Calculated properties

formula, symmetry, functional, result
CaAgSi2, Pnma, r2SCAN, imaginary part of the dielectric constant due to interband transitions at 0.5 eV 19; imaginary part of the dielectric constant due to interband transitions at 0.75 eV 26; imaginary part of the dielectric constant due to interband transitions at 1 eV 15; imaginary part of the dielectric constant due to interband transitions at 1.25 eV 13; imaginary part of the dielectric constant due to interband transitions at 1.5 eV 14; imaginary part of the dielectric constant due to interband transitions at 2 eV 13
ScCo2RuB, P4/mmm, r2SCAN, imaginary part of the dielectric constant due to interband transitions at 0.5 eV 20; imaginary part of the dielectric constant due to interband transitions at 0.75 eV 20; imaginary part of the dielectric constant due to interband transitions at 1 eV 25; imaginary part of the dielectric constant due to interband transitions at 1.25 eV 30; imaginary part of the dielectric constant due to interband transitions at 1.5 eV 26; imaginary part of the dielectric constant due to interband transitions at 2 eV 25
SrCa2GaO, P4/mmm, r2SCAN, imaginary part of the dielectric constant due to interband transitions at 3 eV 8.8; imaginary part of the dielectric constant due to interband transitions at 5 eV 4.2
PtAg5, Cm, r2SCAN, imaginary part of the dielectric constant due to interband transitions at 0.5 eV 64; imaginary part of the dielectric constant due to interband transitions at 0.75 eV 23; imaginary part of the dielectric constant due to interband transitions at 1 eV 14; imaginary part of the dielectric constant due to interband transitions at 1.25 eV 12; imaginary part of the dielectric constant due to interband transitions at 1.5 eV 13; imaginary part of the dielectric constant due to interband transitions at 2 eV 12
YCu2Si2, P4/nmm, r2SCAN, imaginary part of the dielectric constant due to interband transitions at 3 eV 15; imaginary part of the dielectric constant due to interband transitions at 5 eV 9.1
Ca2SbSe, C2/m, r2SCAN+rVV10, imaginary part of the dielectric constant due to interband transitions at 3 eV 3.4; imaginary part of the dielectric constant due to interband transitions at 5 eV 6.7
Mg2Pt3Al9, Cmcm, r2SCAN, imaginary part of the dielectric constant due to interband transitions at 0.5 eV 51; imaginary part of the dielectric constant due to interband transitions at 0.75 eV 36; imaginary part of the dielectric constant due to interband transitions at 1 eV 33; imaginary part of the dielectric constant due to interband transitions at 1.25 eV 29; imaginary part of the dielectric constant due to interband transitions at 1.5 eV 31; imaginary part of the dielectric constant due to interband transitions at 2 eV 31
Zr8C4O, P-4m2, r2SCAN, imaginary part of the dielectric constant due to interband transitions at 0.5 eV 47; imaginary part of the dielectric constant due to interband transitions at 0.75 eV 34; imaginary part of the dielectric constant due to interband transitions at 1 eV 28; imaginary part of the dielectric constant due to interband transitions at 1.25 eV 23; imaginary part of the dielectric constant due to interband transitions at 1.5 eV 18; imaginary part of the dielectric constant due to interband transitions at 2 eV 13
Ta2W3, P4/mmm, r2SCAN, imaginary part of the dielectric constant due to interband transitions at 0.5 eV 41; imaginary part of the dielectric constant due to interband transitions at 0.75 eV 29; imaginary part of the dielectric constant due to interband transitions at 1 eV 24; imaginary part of the dielectric constant due to interband transitions at 1.25 eV 25; imaginary part of the dielectric constant due to interband transitions at 1.5 eV 27; imaginary part of the dielectric constant due to interband transitions at 2 eV 18
Y8PtSe4S3, R-3m, r2SCAN, imaginary part of the dielectric constant due to interband transitions at 3 eV 3.4; imaginary part of the dielectric constant due to interband transitions at 5 eV 6.5
NiAl, C2/m, r2SCAN, imaginary part of the dielectric constant due to interband transitions at 3 eV 8.7; imaginary part of the dielectric constant due to interband transitions at 5 eV 9.8
TiAlSi, Cmcm, r2SCAN, imaginary part of the dielectric constant due to interband transitions at 3 eV 17; imaginary part of the dielectric constant due to interband transitions at 5 eV 18
Ca2Ag4Al5, Fmmm, r2SCAN, imaginary part of the dielectric constant due to interband transitions at 3 eV 11; imaginary part of the dielectric constant due to interband transitions at 5 eV 3.9
YAu4Ga2Al, R-3m, r2SCAN, imaginary part of the dielectric constant due to interband transitions at 3 eV 14; imaginary part of the dielectric constant due to interband transitions at 5 eV 5.2
MgZr2In3, Cmmm, r2SCAN, imaginary part of the dielectric constant due to interband transitions at 0.5 eV 28; imaginary part of the dielectric constant due to interband transitions at 0.75 eV 21; imaginary part of the dielectric constant due to interband transitions at 1 eV 21; imaginary part of the dielectric constant due to interband transitions at 1.25 eV 23; imaginary part of the dielectric constant due to interband transitions at 1.5 eV 20; imaginary part of the dielectric constant due to interband transitions at 2 eV 19
NbNi2TeSe2, P21/m, r2SCAN+rVV10, imaginary part of the dielectric constant due to interband transitions at 3 eV 12; imaginary part of the dielectric constant due to interband transitions at 5 eV 6.8